transition-state theory on CCSD(T)//PBE0-D3(BJ) predicts that the gas-phase reaction Al(iBu)3 + NH3 → Al(iBu)2(NH2) + isobutane (remark: not checked against measurements; the barrier from the reactants' complex may be much higher) has a log10 k_eff (s⁻¹) per molecule at 100 Pa co-reactant pressure and 200 °C of -0.1, a log10 k_eff (s⁻¹) per molecule at 100 Pa co-reactant pressure and 300 °C of 0.4 and a log10 k_eff (s⁻¹) per molecule at 100 Pa co-reactant pressure and 400 °C of 0.8.
transition-state theory on r2SCAN-D4//PBE0-D3(BJ) gives the gas-phase reaction Bi(NEtMe)3 + H2O → Bi(NEtMe)2(OH) + HNEtMe (remark: not checked against measurements; the barrier from the reactants' complex may be much higher) a log10 k_eff (s⁻¹) per molecule at 100 Pa co-reactant pressure and 200 °C of 3.4, a log10 k_eff (s⁻¹) per molecule at 100 Pa co-reactant pressure and 300 °C of 3.2 and a log10 k_eff (s⁻¹) per molecule at 100 Pa co-reactant pressure and 400 °C of 3.1.
transition-state theory on CCSD(T)//PBE0-D3(BJ) gives the gas-phase reaction P(NMe2)3 + NH3 → P(NH2)(NMe2)2 + HNMe2 (remark: not checked against measurements; the barrier from the reactants' complex may be much higher) a log10 k_eff (s⁻¹) per molecule at 100 Pa co-reactant pressure and 200 °C of -19.1, a log10 k_eff (s⁻¹) per molecule at 100 Pa co-reactant pressure and 300 °C of -15.4 and a log10 k_eff (s⁻¹) per molecule at 100 Pa co-reactant pressure and 400 °C of -12.8.
transition-state theory on PBE0-D3(BJ) gives the gas-phase reaction SiHMe(OEt)2 + H2O → SiMe(OH)(OEt)2 + H2 (remark: not checked against measurements; the barrier from the reactants' complex may be much higher) a log10 k_eff (s⁻¹) per molecule at 100 Pa co-reactant pressure and 200 °C of -11.9, a log10 k_eff (s⁻¹) per molecule at 100 Pa co-reactant pressure and 300 °C of -9.5 and a log10 k_eff (s⁻¹) per molecule at 100 Pa co-reactant pressure and 400 °C of -7.8.
transition-state theory on ωB97M(2)//PBE0-D3(BJ) gives the gas-phase reaction In(OMe)3 + H2S → In(OMe)2(SH) + MeOH (remark: not checked against measurements; the reactants first form a complex; the barrier from the reactants' complex may be much higher; at the collision or kT/h limit) a log10 k_eff (s⁻¹) per molecule at 100 Pa co-reactant pressure and 200 °C of 6.8.
transition-state theory on ωB97M(2)//PBE0-D3(BJ) predicts that the gas-phase reaction Ga(dmap)3 + H2O → Ga(OH)(dmap)2 + Hdmap (dmap: 1-dimethylamino-2-propoxo) (remark: not checked against measurements; the barrier from the reactants' complex may be much higher) has a log10 k_eff (s⁻¹) per molecule at 100 Pa co-reactant pressure and 200 °C of -0.8, a log10 k_eff (s⁻¹) per molecule at 100 Pa co-reactant pressure and 300 °C of -0.4 and a log10 k_eff (s⁻¹) per molecule at 100 Pa co-reactant pressure and 400 °C of -0.1.
transition-state theory on ωB97M-V//PBE0-D3(BJ) predicts that the gas-phase reaction Rh(acac)(cod) + H2 → RhH(cod) + Hacac (acac: acetylacetonato, cod: 1,5-cyclooctadiene) (remark: not checked against measurements; the saddle lies below the separated products; oxidative addition wasn't searched) has a log10 k_eff (s⁻¹) per molecule at 100 Pa co-reactant pressure and 200 °C of -8.2, a log10 k_eff (s⁻¹) per molecule at 100 Pa co-reactant pressure and 300 °C of -6.0 and a log10 k_eff (s⁻¹) per molecule at 100 Pa co-reactant pressure and 400 °C of -4.5.
transition-state theory on CCSD(T)//PBE0-D3(BJ) predicts that the gas-phase reaction Zn(iPr)2 + NH3 → Zn(iPr)(NH2) + C3H8 (remark: not checked against measurements; the barrier from the reactants' complex may be much higher) has a log10 k_eff (s⁻¹) per molecule at 100 Pa co-reactant pressure and 200 °C of -9.6, a log10 k_eff (s⁻¹) per molecule at 100 Pa co-reactant pressure and 300 °C of -7.5 and a log10 k_eff (s⁻¹) per molecule at 100 Pa co-reactant pressure and 400 °C of -6.0.
transition-state theory on ωB97M-V//PBE0-D3(BJ) predicts that the gas-phase reaction AlEt2Cl + H2O → AlEtCl(OH) + C2H6 (remark: not checked against measurements; the reactants first form a complex; the barrier from the reactants' complex may be much higher) has a log10 k_eff (s⁻¹) per molecule at 100 Pa co-reactant pressure and 200 °C of 3.4, a log10 k_eff (s⁻¹) per molecule at 100 Pa co-reactant pressure and 300 °C of 3.2 and a log10 k_eff (s⁻¹) per molecule at 100 Pa co-reactant pressure and 400 °C of 3.1.
transition-state theory on r2SCAN-D4//PBE0-D3(BJ) predicts that the gas-phase reaction IrCl(PF3)2 + H2 → IrH(PF3)2 + HCl (remark: not checked against measurements; the saddle lies below the separated products; oxidative addition wasn't searched) has a log10 k_eff (s⁻¹) per molecule at 100 Pa co-reactant pressure and 200 °C of -5.3, a log10 k_eff (s⁻¹) per molecule at 100 Pa co-reactant pressure and 300 °C of -2.8 and a log10 k_eff (s⁻¹) per molecule at 100 Pa co-reactant pressure and 400 °C of -1.1.
transition-state theory on r2SCAN-D4//PBE0-D3(BJ) gives the gas-phase reaction SiH(NMe2)3 + NH3 → SiH(NH2)(NMe2)2 + HNMe2 (remark: not checked against measurements; the barrier from the reactants' complex may be much higher) a log10 k_eff (s⁻¹) per molecule at 100 Pa co-reactant pressure and 200 °C of -9.3, a log10 k_eff (s⁻¹) per molecule at 100 Pa co-reactant pressure and 300 °C of -7.4 and a log10 k_eff (s⁻¹) per molecule at 100 Pa co-reactant pressure and 400 °C of -6.1.
transition-state theory on CCSD(T)//PBE0-D3(BJ) gives the gas-phase reaction AuMe3(PMe3) + NH3 → AuMe2(NH2)(PMe3) + CH4 (remark: not checked against measurements; the barrier from the reactants' complex may be much higher) a log10 k_eff (s⁻¹) per molecule at 100 Pa co-reactant pressure and 200 °C of -17.1, a log10 k_eff (s⁻¹) per molecule at 100 Pa co-reactant pressure and 300 °C of -13.6 and a log10 k_eff (s⁻¹) per molecule at 100 Pa co-reactant pressure and 400 °C of -11.2.
transition-state theory on ωB97M(2)//PBE0-D3(BJ) predicts that the gas-phase reaction TiH4 + NH3 → TiH3(NH2) + H2 (remark: not checked against measurements; the reactants first form a complex; the barrier from the reactants' complex may be much higher; at the collision or kT/h limit) has a log10 k_eff (s⁻¹) per molecule at 100 Pa co-reactant pressure and 200 °C of 7.0 and a log10 k_eff (s⁻¹) per molecule at 100 Pa co-reactant pressure and 300 °C of 7.0.
transition-state theory on PBE0-D3(BJ) predicts that the gas-phase reaction SiMe3(OMe) + HF → SiMe3F + MeOH (remark: not checked against measurements; the barrier from the reactants' complex may be much higher) has a log10 k_eff (s⁻¹) per molecule at 100 Pa co-reactant pressure and 200 °C of -5.4, a log10 k_eff (s⁻¹) per molecule at 100 Pa co-reactant pressure and 300 °C of -4.1 and a log10 k_eff (s⁻¹) per molecule at 100 Pa co-reactant pressure and 400 °C of -3.1.
transition-state theory on ωB97M(2)//PBE0-D3(BJ) predicts that the gas-phase reaction W(OEt)6 + NH3 → W(NH2)(OEt)5 + EtOH (remark: not checked against measurements; the barrier from the reactants' complex may be much higher) has a log10 k_eff (s⁻¹) per molecule at 100 Pa co-reactant pressure and 200 °C of -10.4, a log10 k_eff (s⁻¹) per molecule at 100 Pa co-reactant pressure and 300 °C of -8.3 and a log10 k_eff (s⁻¹) per molecule at 100 Pa co-reactant pressure and 400 °C of -6.8.
transition-state theory on ωB97M(2)//PBE0-D3(BJ) gives the gas-phase reaction AsMe3 + H2O → AsMe2(OH) + CH4 (remark: not checked against measurements; the barrier from the reactants' complex may be much higher) a log10 k_eff (s⁻¹) per molecule at 100 Pa co-reactant pressure and 200 °C of -25.7, a log10 k_eff (s⁻¹) per molecule at 100 Pa co-reactant pressure and 300 °C of -20.6 and a log10 k_eff (s⁻¹) per molecule at 100 Pa co-reactant pressure and 400 °C of -17.1.
transition-state theory on ωB97M-V//PBE0-D3(BJ) predicts that the gas-phase reaction SiMe2(OMe)2 + NH3 → SiMe2(NH2)(OMe) + MeOH (remark: not checked against measurements; the barrier from the reactants' complex may be much higher) has a log10 k_eff (s⁻¹) per molecule at 100 Pa co-reactant pressure and 200 °C of -12.5, a log10 k_eff (s⁻¹) per molecule at 100 Pa co-reactant pressure and 300 °C of -9.9 and a log10 k_eff (s⁻¹) per molecule at 100 Pa co-reactant pressure and 400 °C of -8.0.
transition-state theory on PBE0-D3(BJ) gives the gas-phase reaction CoCp(chd) + H2 → CoH(chd) + CpH (chd: 1,3-cyclohexadiene) (remark: not checked against measurements; the products need a change of spin; oxidative addition wasn't searched) a log10 k_eff (s⁻¹) per molecule at 100 Pa co-reactant pressure and 200 °C of -17.5, a log10 k_eff (s⁻¹) per molecule at 100 Pa co-reactant pressure and 300 °C of -13.7 and a log10 k_eff (s⁻¹) per molecule at 100 Pa co-reactant pressure and 400 °C of -11.1.
transition-state theory on ωB97M(2)//PBE0-D3(BJ) predicts that the gas-phase reaction MoCp(allyl)(CO)2 + H2 → Mo(allyl)H(CO)2 + CpH (remark: not checked against measurements; the saddle lies below the separated products; oxidative addition wasn't searched) has a log10 k_eff (s⁻¹) per molecule at 100 Pa co-reactant pressure and 200 °C of -23.9, a log10 k_eff (s⁻¹) per molecule at 100 Pa co-reactant pressure and 300 °C of -18.6 and a log10 k_eff (s⁻¹) per molecule at 100 Pa co-reactant pressure and 400 °C of -15.1.
transition-state theory on r2SCAN-D4//PBE0-D3(BJ) gives the gas-phase reaction SbMe3 + NH3 → SbMe2(NH2) + CH4 (remark: not checked against measurements; the barrier from the reactants' complex may be much higher) a log10 k_eff (s⁻¹) per molecule at 100 Pa co-reactant pressure and 200 °C of -16.5, a log10 k_eff (s⁻¹) per molecule at 100 Pa co-reactant pressure and 300 °C of -13.1 and a log10 k_eff (s⁻¹) per molecule at 100 Pa co-reactant pressure and 400 °C of -10.6.
transition-state theory on ωB97M-V gives the gas-phase reaction AlBr3 + H2S → AlBr2(SH) + HBr (remark: not checked against measurements; the saddle lies below the separated products; the barrier from the reactants' complex may be much higher) a log10 k_eff (s⁻¹) per molecule at 100 Pa co-reactant pressure and 200 °C of 0.5, a log10 k_eff (s⁻¹) per molecule at 100 Pa co-reactant pressure and 300 °C of 0.9 and a log10 k_eff (s⁻¹) per molecule at 100 Pa co-reactant pressure and 400 °C of 1.2.
transition-state theory on ωB97M(2)//PBE0-D3(BJ) gives the gas-phase reaction SiMe(NMe2)3 + H2O → Si(NMe2)3(OH) + CH4 (remark: not checked against measurements; the barrier from the reactants' complex may be much higher) a log10 k_eff (s⁻¹) per molecule at 100 Pa co-reactant pressure and 200 °C of -21.4, a log10 k_eff (s⁻¹) per molecule at 100 Pa co-reactant pressure and 300 °C of -17.4 and a log10 k_eff (s⁻¹) per molecule at 100 Pa co-reactant pressure and 400 °C of -14.5.
transition-state theory on ωB97M(2)//PBE0-D3(BJ) gives the gas-phase reaction SiH3(NiPr2) + H2O → SiH3(OH) + HNiPr2 (remark: not checked against measurements; the barrier from the reactants' complex may be much higher) a log10 k_eff (s⁻¹) per molecule at 100 Pa co-reactant pressure and 200 °C of -6.8, a log10 k_eff (s⁻¹) per molecule at 100 Pa co-reactant pressure and 300 °C of -5.3 and a log10 k_eff (s⁻¹) per molecule at 100 Pa co-reactant pressure and 400 °C of -4.3.
transition-state theory on ωB97M(2)//PBE0-D3(BJ) gives the gas-phase reaction Ge(OMe)4 + HF → GeF(OMe)3 + MeOH (remark: not checked against measurements; the barrier from the reactants' complex may be much higher) a log10 k_eff (s⁻¹) per molecule at 100 Pa co-reactant pressure and 200 °C of -0.5, a log10 k_eff (s⁻¹) per molecule at 100 Pa co-reactant pressure and 300 °C of 0.0 and a log10 k_eff (s⁻¹) per molecule at 100 Pa co-reactant pressure and 400 °C of 0.4.